1. polar o-phase (Pca21) ZrO₂ (110) film with 8 layers of metal ions and vacuum on both sides, polar axis along c, 5 H₂O adsorbed on each surface per 37 Å² cell: r2SCAN+rVV10 (remark: not checked against measurements) Δd_1,2/d_bulk (cation layers counted from the surface, average of both surfaces) 1.8 %, Δd_2,3/d_bulk (cation layers counted from the surface, average of both surfaces) -1.0 %, Δd_3,4/d_bulk (cation layers counted from the surface, average of both surfaces) 1.4 %, Δd_4,5/d_bulk (cation layers counted from the surface, average of both surfaces) -0.7 %
2. 5-cation-layer unsupported (011) slab of polar Pmn2_1 HfO₂, indices referred to a 3.4 × 5.1 × 3.8 Å cell, clean surfaces, faces labeled by the as-cut polarization: r2SCAN+rVV10 (remark: this method missed its lab check; the film left that phase as it relaxed, and what it became depends on the search) relaxation of the metal-layer spacing d_1,2 compared with the bulk crystal (first layer on the positive side of the polarization) 3.7 %, relaxation of the metal-layer spacing d_2,3 compared with the bulk crystal (first layer on the positive side of the polarization) 3.3 %, relaxation of the metal-layer spacing d_3,4 compared with the bulk crystal (first layer on the positive side of the polarization) 3.3 %, relaxation of the metal-layer spacing d_4,5 compared with the bulk crystal (first layer on the positive side of the polarization) 3.7 %
3. a free-standing (110) film of 4 cation layers cut from tetragonal (P42/nmc) Hf0.5Zr0.5O2, indexed on a 3.6 × 3.6 × 5.2 Å cell, Hf and Zr in alternate planes, bare, held to its symmetry: r2SCAN+rVV10 (remark: this method missed its lab check; keeps its phase only while its symmetry is held) Δd_1,2/d_bulk (cation layers counted from the surface, average of both surfaces) 3.0 %, Δd_2,3/d_bulk (cation layers counted from the surface, average of both surfaces) 1.4 %
4. free-standing (100)-oriented anatase TiO₂ film (I41/amd, 8 cation layers thick), ε_∥ = -2% (biaxial), no surface passivation: r2SCAN+rVV10 (remark: this method missed its lab check) Δd_1,2/d_bulk (cation layers counted from the surface, average of both surfaces) -12.6 %, Δd_2,3/d_bulk (cation layers counted from the surface, average of both surfaces) 9.5 %, Δd_3,4/d_bulk (cation layers counted from the surface, average of both surfaces) -6.5 %, Δd_4,5/d_bulk (cation layers counted from the surface, average of both surfaces) 5.8 %
5. freestanding (100)-oriented rutile SnO₂ (P42/mnm) film 6 cation layers thick, (2×1) surface cell of 30 Å², 2 NH₃ adsorbed per side: r2SCAN+rVV10 (remark: not checked against measurements) Δd_1,2/d_bulk (cation layers counted from the surface, average of both surfaces) 1.0 %, Δd_2,3/d_bulk (cation layers counted from the surface, average of both surfaces) 0.1 %, Δd_3,4/d_bulk (cation layers counted from the surface, average of both surfaces) 0.1 %
6. free-standing α-Al₂O₃(0001) slab (corundum, R-3c) with 8 cation layers, Miller indices refer to a 4.8 × 4.8 × 13.0 Å cell, 1 O per 20 Å² cell on each surface replaced by 2 F each: r2SCAN+rVV10 (remark: not checked against measurements) Δd_1,2/d_bulk (cation layers counted from the surface, average of both surfaces) -7.1 %, Δd_2,3/d_bulk (cation layers counted from the surface, average of both surfaces) 2.8 %, Δd_3,4/d_bulk (cation layers counted from the surface, average of both surfaces) -0.2 %, Δd_4,5/d_bulk (cation layers counted from the surface, average of both surfaces) -0.1 %
7. (10-10) slab in vacuum with 6 cation layers cleaved from bulk wurtzite GaN (space group P6_3mc), ε_∥ = -2% (biaxial), no surface passivation: r2SCAN+rVV10 (remark: this method missed its lab check) Δd_1,2/d_bulk (cation layers counted from the surface, average of both surfaces) -2.4 %, Δd_2,3/d_bulk (cation layers counted from the surface, average of both surfaces) -0.5 %, Δd_3,4/d_bulk (cation layers counted from the surface, average of both surfaces) -0.3 %